Simulation summary

Crystal; Functional; Result
Pb jump via Si(0)-Si(+1)-O (entry 45, Si-Si distance 2.39 Å, Si-O-Si angle 141°) in model C of the +3.2%-strained Si(110)-SiO2 interface; PET-MAD (a learned potential); "formation energy (reference: atom in c-Si) 2.40 eV; reaction energy of the hop -1.70 eV"
Si²⁺–O–Si³⁺ diffusion path of P across bridge 19 (Si–O–Si = 148°) at the -1.2%-strained Si(001)–SiO2 interface (model B); PET-MAD (a learned potential); "formation energy (reference: atom in c-Si) 4.53 eV; reaction energy of the hop 0.836 eV"
O hopping along Ge(for Si³⁺)-CH2(for O)-Ge(for Si⁴⁺) at a Si(001)/SiO2 interface, model A (across 1: Si-O-Si 118°) at +3.0% strain; PET-MAD (a learned potential); "formation energy (reference: atom in c-Si) 1.61 eV; E_mig 1.77 eV"
carbon moving from the NH-substituted O site past Si⁴⁺ to O at the -2.0%-strained interface between Si(110) and SiO2 (model A, Si–O–Si angles of 139° and 147° around site 19); HSE06 (VASP, on relaxed structures, arrangements: 3); "formation energy (reference: atom in c-Si) 3.37 eV; reaction energy of the hop 0.751 eV"
Sb jump between two O neighbors of Si⁴⁺ in amorphous SiO2 (structure A, around site 53, Si-O-Si = 132° and 145°); PET-MAD (a learned potential); "formation energy (reference: atom in c-Si) 2.33 eV; reaction energy of the hop 0.745 eV; E_mig 1.31 eV"
Si hopping along O-Ge(for Si⁴⁺)-NH(for O) at a Si(110)/SiO2 interface, model D (around 28: Si-O-Si 158° and 135°) at +3.8% strain; HSE06 hybrid DFT; "formation energy (reference: atom in c-Si) 2.64 eV; reaction energy of the hop -0.856 eV"
Si migration along the Si⁰-Si²⁺-O path at the Si(110)/SiO2 interface under -4.0% strain (model D, entry 25, Si-Si bond length 2.35 Å, Si-O-Si bond angle 134°); PET-MAD (a learned potential); "formation energy (reference: atom in c-Si) 2.52 eV; E_mig 1.58 eV"
N hopping along O-Si⁴⁺-O at a Si(110)/SiO2 interface, model A (around 29: Si-O-Si 143° and 157°) at -1.2% strain; r2SCAN (VASP, on a learned potential's structure, mesh: 2); "formation energy (reference: atom in c-Si) 3.66 eV; reaction energy of the hop 0.531 eV"
Ge hopping along O-Si⁴⁺-O at a Si(110)/SiO2 interface, model A (around 25: Si-O-Si 143° and 147°) at -0.1% strain; PET-MAD (a learned potential); "formation energy (reference: atom in c-Si) 3.93 eV; E_mig 0.573 eV"
As hopping along Si²⁺-O-Si⁴⁺ at a Si(001)/SiO2 interface, model B (across 21: Si-O-Si 150°) at -1.2% strain; HSE06 hybrid DFT; "formation energy (reference: atom in c-Si) 3.82 eV; reaction energy of the hop 0.338 eV; E_mig 0.465 eV"